Calculated properties

crystal, case, method, remark, result
gaseous SiHF, name: fluorosilylene, ωB97M-V//ωB97X-D3(BJ), -, weight of Si-centered 3p orbitals in the relaxed anion's excess-electron orbital 92 %; weight of F-centered 2p orbitals in the relaxed anion's excess-electron orbital 5 %; r.m.s. radius of the attached electron's orbital in the geometry-optimised anion 2.1 angstrom
gaseous Si(tBu)F3, name: (tert-butyl)trifluorosilane, ωB97M-V//ωB97X-D3(BJ), the ion is at best metastable, weight of Si-centered 3p orbitals in the relaxed anion's excess-electron orbital 43 %; weight of Si-centered 3s orbitals in the relaxed anion's excess-electron orbital 23 %; weight of F-centered 2p orbitals in the relaxed anion's excess-electron orbital 17 %; weight of C-centered 2p orbitals in the relaxed anion's excess-electron orbital 5 %; proportion of the added electron's orbital lying outside the occupied shells of the free atoms at the optimized anion geometry 8 %; r.m.s. radius of the attached electron's orbital in the geometry-optimised anion 1.9 angstrom